Simulation summary

Task: estimate the r²SCAN on HSE06 geometries result for the complex formed by Au on a lattice site and Bi on a lattice site in diamond cubic elemental silicon (charge +1, spin 3/2, about C3v symmetry, nucleus: Si with 4 Si at 2.34 to 2.36 Å, 3.91 Å from the atom with the most spin, mean of 6 alike) (remark: the ground state is unsure; the isotropic part lacks core polarization).
Answer: isotropic hyperfine interaction with the ²⁹Si nucleus -4.21 MHz and silicon-29 dipolar hyperfine coupling constant (A∥ − A_iso)/2 -1.28 MHz

Task: estimate the rev-vdW-DF2 result for ZrCpCl adsorbed on Al-terminated D023-ZrAl3(110) (remark: this method missed its lab check).
Answer: formation energy relative to Zr(s), CH4(g), HCl(g) and H2(g) 1.71 eV

Task: estimate the PBEsol on rescaled r²SCAN geometries result for S trapped at a vacancy of Ru in Ru2Al3 (space group I4/mmm) (S next to 4 Ru and 5 Al, one Al atom moved from its own site to a site of Ru, including the vacancy's formation, S taken from S2 gas, removed Ru referred to the pure element) (remark: not checked against measurements).
Answer: dissolution energy neglecting zero-point vibrations 0.25 eV and heat of solution with the ZPE correction calculated in r2SCAN 0.29 eV

Task: estimate the HSE06 hybrid DFT result for an interstitial N2 in amorphous InGaZnO_x (In:Ga:Zn = 1:3:2) (mean over sites beside voids) (remark: a learned potential made the glass; not checked against measurements; a lower hop is often missed; one hop doesn't show how mobile it is).
Answer: E_mig of the lowest-barrier single jump of N2 at q = 0 1.76 eV

Q: What does DD-RSH-CAM give for Ge on Mg's site in MgZn3Se4 (space group P-43m) (an ordered alloy)?
A: The closest germanium–selenium distance, charge state +2 is 2.38 angstrom, the off-centre displacement of the Ge atom at charge +2 is 0.03 angstrom, the closest germanium–selenium distance, charge state 0 is 2.66 angstrom and the off-centre displacement of the Ge atom at charge 0 is 0.02 angstrom.

Q: What does rev-vdW-DF2 give for atomic Cl adsorbed on Si-terminated CoSi2(111) precovered with 3.4 (EtCp) per nm² (1.49 nm² cell) (remark: this method missed its lab check on clean surfaces; the layer rearranges into a lower form than its reference; the clean surface's cell may differ in width)?
A: The coverage-induced change in adsorption energy from the clean surface (positive if weaker) is 0.29 eV.

Q: What does PBEsol on rescaled r²SCAN geometries give for P at an interstitial site in PtAl2 (platinum dialuminide) (space group Fm-3m, cubic) (P takes a site of Pt and pushes that atom out, under 1 bar each of PH3 and H2, if no compound forms) (remark: not checked against measurements; the lowest interstitial has a host atom off its site, which may take a high barrier to reach; in the undisturbed crystal it would dissolve less, bind to vacancies much more strongly and perhaps move faster; beyond the dilute limit, so only a formal value)?
A: The log₁₀ ceq (dissolved P atoms per host atom, T = 100 °C) is 5.4, the log₁₀ ceq (dissolved P atoms per host atom, T = 400 °C) is 3.7 and the log₁₀ ceq (dissolved P atoms per host atom, T = 800 °C) is 3.0.

Q: What does r²SCAN on r²SCAN+rVV10 geometries give for a surface Ga atom (bonded to 5 O, and to O of the adsorbate; 1.6 Å below the adsorbate-free surface's top heavy atom) beside intact adsorbed HCOOH on bare β-Ga2O3(010) (coverage 0.73 per nm²) (remark: the surface is metastable, as it has a lower form; at best metastable, as a reacted form is lower; a bond of the surface opens)?
A: The Bader atomic charge q(Ga) in the electronic ground state is 1.98 e and the Q_Bader of Ga (final state, incl. core-hole charge) is 2.37 e.

Task: estimate the HSE06 hybrid DFT result for the complex formed by La on the Hf site and Zr on the Hf site in HfO2 (hafnium dioxide) (space group Pca2_1, orthorhombic) (charge 0, spin 1/2, about C1 symmetry, nucleus: La with 8 O at 2.29 to 2.97 Å, part of the defect, 2.32 Å from the atom with the most spin) (remark: a lower, rearranged state exists; the electron may be partly the host's own; the isotropic part lacks core polarization).
Answer: smallest-magnitude principal value of the ¹³⁹La hyperfine tensor 68.9 MHz, intermediate-magnitude principal value of the ¹³⁹La hyperfine tensor 69.7 MHz and ¹³⁹La A-tensor principal component (largest in magnitude) 220 MHz

Q: What does DD-RSH-CAM give for Si on Ba's site in rhombohedral BaTiO3 (space group R3m)?
A: The (-1/+2) level relative to the valence band maximum is 3.95 eV and the (-1/+2) level's depth below the conduction band minimum is 1.24 eV.

Task: estimate the r²SCAN+rVV10 result for the band of the N-C stretch of CH3 bonded to N (mixed with the N-C stretch of CH2 bonded to C and N; C-C stretch of CH3 bonded to C; the 2nd highest in wavenumber of 3 such; 2 modes per cell) at the reacting site after the step O-H* + Hf(NEtMe)4 → O-Hf(NEtMe)3* + HNEtMe on amorphous SiO2 with 4.1 OH per nm² (1.5 nm² cell) (remark: such values missed their lab check in r2SCAN+rVV10; one small patch, and a learned potential made the glass; the product may have lower forms).
Answer: lowest harmonic frequency in the band 1125 cm⁻¹ and highest harmonic frequency in the band 1138 cm⁻¹

Q: What does rev-vdW-DF2 give for CO2 on CO/Ir(211) at a precoverage of 9.1 CO/nm² (1.09 nm² cell) (remark: this method missed its lab check on clean surfaces; it binds differently on the clean surface)?
A: The coverage-induced change in adsorption energy from the clean surface (positive if weaker) is 0.44 eV.

Task: estimate the r2SCAN meta-GGA result for Cu at the Rh(111)/TiN(001) coincidence interface (substituting for Rh 1.3 Å from the interface plane, one solute atom per 1.00 nm², matched at 16:11 surface cells, rotated by 4.3°, TiN strained by 2.4% and -0.8%) (remark: not checked against measurements; an idealized interface, with no sites tried inside the TiN).
Answer: segregation energy relative to a substitutional site in bulk Rh (negative = favorable segregation) -0.22 eV

Task: estimate the ωB97M-V//ωB97X-D3(BJ) result for the gas-phase protolysis RuH3F2 + H2 → RuH4F + HF (remark: this method missed its lab check on transition metals' reaction enthalpies).
Answer: molar reaction enthalpy ΔrH at T = 298 K -13.3 kJ/mol, ΔGr at 1 bar and 100 °C -21.8 kJ/mol, ΔGr at 1 bar and 200 °C -23.8 kJ/mol, ΔGr at 1 bar and 300 °C -25.8 kJ/mol and ΔGr at 1 bar and 400 °C -27.7 kJ/mol

Task: estimate the harmonic transition-state theory on r²SCAN+rVV10//rev-vdW-DF2 result for the reaction Ru(cymene)* + O* → Ru(cyclo[C(C(CH3)2)CHCHC(CH3)CHCH])* + OH* on Ru(0001) (cymene: p-cymene) (remark: the same calculation in rev-vdW-DF2 missed its lab check on barriers; an adsorbate's ring lies on the surface, and has nearly left its metal; the barrier may be too low, as DFT didn't follow the whole path).
Answer: log10(k_rev/s⁻¹) at 300 °C, per site at unit coverages 0.9

Task: estimate the HSE06 (partly with r²SCAN force constants) + T-matrix and Boltzmann transport result for Hf on the Si site in β-trisilicon tetranitride (charge -2, no free-carrier scattering, 1e20 defects/cm³) (remark: the same calculation in r2SCAN missed its lab check on dopants that give free carriers; the defect's scattering is probably a little low; this method makes the pure crystal's conductivity far too high).
Answer: average phonon-defect scattering rate at 2 THz due to force-constant changes only 1.6 ns⁻¹, average phonon-defect scattering rate at 3 THz due to force-constant changes only 34 ns⁻¹, average phonon-defect scattering rate at 4 THz due to force-constant changes only 57 ns⁻¹, average phonon-defect scattering rate at 6 THz due to force-constant changes only 250 ns⁻¹, average phonon-defect scattering rate at 8 THz due to force-constant changes only 200 ns⁻¹ and average phonon-defect scattering rate at 12 THz due to force-constant changes only 180 ns⁻¹

Task: estimate the DD-PBE0 on HSE06 geometries result for the complex formed by B on the C site and Ge on the Si site in 4H-carborundum (4H polytype, charge +1, spin 1, on the hexagonal site of Si and the quasi-cubic site of C, about C1 symmetry, nucleus: Ge with 3 C at 1.94 to 1.96 Å and 1 B at 2.04 Å, part of the defect, 2.04 Å from the atom with the most spin) (remark: the ground state is unsure; the sign means little, as η is near 1).
Answer: e²qQ/h of ⁷³Ge 14.3 MHz

Task: estimate the PBEsol on HSE06 geometries result for the complex formed by Ge on the Zr site and Ge on the Zr site in baddeleyite (zirconium oxide) (charge +1, spin 1/2, about Ci symmetry, nucleus: Zr with 7 O at 2.02 to 2.72 Å, 2.72 Å from the atom with the most spin, mean of 2 alike) (remark: the isotropic part lacks core polarization).
Answer: ⁹¹Zr dipolar hyperfine term T (A∥ = a_iso + 2T) -0.29 MHz

Task: estimate the HSE06 hybrid DFT result for the complex formed by Si on the Ga site and the N self-interstitial in hexagonal gallium(III) nitride (charge +1, spin 1/2, about Cs symmetry, nucleus: Ga with 4 N at 1.96 Å, 2.9 Å from the atom with the most spin) (remark: the sign means little, as η is near 1).
Answer: ⁶⁹Ga quadrupolar coupling constant CQ 4.03 MHz and asymmetry parameter η 0.98

Q: What does HSE06 (partly with r²SCAN force constants) + T-matrix and Boltzmann transport give for Nb on the In site in zincblende indium(III) arsenide (space group F-43m, cubic) (charge +1, 1 unpaired electron, no free-carrier scattering, 1e20 defects/cm³) (remark: the same calculation in r2SCAN missed its lab check on dopants that give free carriers; the defect's scattering is probably a little low; leaves out scattering by the defect's spin or reorientation; from a small supercell, whose images affect the defect strongly)?
A: The κph at T = 200 K is 23.6 W/(m·K), the κph at T = 400 K is 13.1 W/(m·K) and the κph at T = 600 K is 8.86 W/(m·K).

Q: What does r2SCAN meta-GGA give for an extra B atom in amorphous TiSi (in one cell, at the most stable site, with nearby atoms Si 2.00, Si 2.04, Si 2.04, Ti 2.34, Ti 2.47, Ti 2.49, Ti 2.54, Ti 2.60, Ti 2.74 Å away) (remark: a learned potential made the glass)?
A: The boron vibrational wavenumber in the fixed host (lowest of three modes) is 352 cm⁻¹, the B vibrational frequency (host atoms fixed, middle of three modes) is 600 cm⁻¹ and the vibrational frequency ν_max of B (highest of 3 modes, fixed host) is 643 cm⁻¹.

Q: What does PBEsol ΔSCF on r²SCAN geometries give for a C atom (bonded to 5 Ti at 2.00 to 2.11 Å; 2.0 Å from the defect's centre; 2.2 Å into the electrode from the electrode's other outer plane) at a Ti vacancy (4.1 Å into the electrode from the electrode's outer plane) in a stack of Ti3AlC(001)/m-HfO2(001)/Ti3AlC(001) stack (remark: atoms' shifts narrowly missed their lab check; one small model of the interface; the stack's own moments are left out)?
A: The C 1s core-level shift relative to the same atom in the defect-free structure is -0.37 eV, the initial-state contribution to the C 1s core-level shift relative to the same atom without the defect is -0.23 eV and the C 1s ΔBE, final-state part (with defect minus without, same atom) is -0.14 eV.

Task: estimate the DLPNO-CCSD(T)/CBS//B3LYP-D4 plus ωB97M-V/SMD solvation result for the Si-Si bond-cleavage reaction of SiF3-SiH2PH2 with HF2⁻ in aqueous medium (P-doped Si cluster model) (3 further explicit waters, etchant at 1 mol/L, an alternative to the lowest path found, associative path) (remark: this method missed its lab check; rough, as a constrained structure stands in for a saddle).
Answer: activation free energy at 25 °C (largest rise from the reactants or any earlier minimum) 61.7 kJ/mol

Task: estimate the DFT (PBEsol) result for rocksalt-structured Al0.67Sc0.33N with 8.33% of its cation sites taken by Zn and 8.33% by Ti (stress-free, one quasi-random Al24Sc16Ti4Zn4N48 cell) (remark: not checked against measurements).
Answer: a-axis lattice parameter 4.245 angstrom

Task: estimate the RPBE result for Zr at the coincidence-site interface formed by Cu(111) and wurtzite-type AlN(0001) with Al termination (one solute atom per 0.72 nm², matched at 13:9 surface cells, rotated by 13.9°, AlN strained by -2.2% and -2.2%) (remark: the same calculation in r2SCAN missed its lab check; an idealized interface, with no sites tried inside the AlN; the conductor would break within itself first; includes a transfer of charge that parted faces wouldn't have).
Answer: free-surface minus interface segregation energy per solute atom (Rice-Wang, negative = embrittling), with the solute on the AlN fracture surface 1.57 eV

Q: What does binary-encounter-Bethe (BEB) theory on G0W0 levels//ωB97X-D3(BJ) give for gaseous InHBr2 (name: dibromohydridoindium) (remark: not checked against measurements)?
A: The electron ionization (EI) cross-section peak energy is 64 eV.

Q: What does r2SCAN meta-GGA give for Hf on the Ga site in zincblende gallium(III) arsenide (in its lowest form at each charge)?
A: The diagonal component of the isotropic elastic dipole tensor, P11 = P22 = P33 (charge state +1, EF at VBM, positive for lattice expansion) is 6.1 eV.

Q: What does r2SCAN meta-GGA give for a Ga atom (with a share of the trapped electrons; neighbours O at 1.88, 1.91 and 1.93 Å; nearest metal In at 2.63 Å; 2.63 Å from the defect) at interstitial H (charge -1; as a hydroxyl; nearest metals Ga at 2.5 Å, Ga at 2.5 Å, Ga at 2.6 Å, Ga at 2.6 Å and Ga at 2.9 Å) in amorphous In-Ga oxide (In:Ga = 1:5) (remark: such values missed their lab check; a learned potential made the glass; metals trap two of the electrons, and in HSE06 such forms are almost never as stable as charge +1; includes a lasting rearrangement of the glass)?
A: The ⁷¹Ga C_Q is -30.0 MHz and the electric field gradient asymmetry parameter is 0.30.

Task: estimate the r2SCAN meta-GGA result for interstitial O in amorphous In-Ga-O with an In/Ga atomic ratio of 3/1 (charge -2, as an oxide ion, with O bonded to Ga at 2.11 Å, In at 2.14 Å, In at 2.18 Å, In at 2.22 Å) (remark: a learned potential made the glass).
Answer: highest harmonic frequency from a partial Hessian of the defect atoms only 501 cm⁻¹ and AIM charge q(O) of that atom -1.32 e

Q: What does HSE06 hybrid DFT give for Tc on the Ti site in rutile (titania) (net spin 2 μB at charge -1 and 3 μB at charge -2) (remark: depends on the cell's size; the host also self-traps holes; such values missed their lab check)?
A: The free-to-bound emission linewidth at 0 K (hole capture in charge state -2) is 0.49 eV.

Task: estimate the r²SCAN+rVV10 result for the etch step H(g) → H (on the site's neighbour Ge), with the surface's Ge-Ge parted (the first reaction of H• near the Ge-Ge back bond of (*Ge)(*Si)(*SiH)GeH) on Si0.5Ge0.5(100)-(2×1), with one H on each dimer atom (near the site: one Ge that starts bonded to Si at 2.38, Ge at 2.44, Ge at 2.44 and Ge at 2.46 Å, 1.22 nm² cell) (remark: its k-points omit Γ, so the gap may be too wide; one random arrangement of the alloy).
Answer: calculated Eg of the thin slab before reaction, surface states included 1.68 eV and calculated energy gap Eg of the thin slab with its surface states after reaction, before product desorption 0.63 eV

Q: What does RPBE//rev-vdW-DF2 give for the conversion of one adsorbed Si2H6 to 2 adsorbed SiH3 species on the molybdenum (110) surface precovered by (CH3)3CN at an areal density of 1.7 per nm² (1.75 nm² cell) (remark: an adsorbed state may be short-lived; only a state on top of the layer, and a chemisorbed one may have been missed; it may split as it lands; the path may rise further; only an estimate, as no saddle converged; further bonds break past the saddle; the reactant is unbound in this method, so this means little)?
A: The forward activation barrier from the adsorbed reactant is 1.04 eV.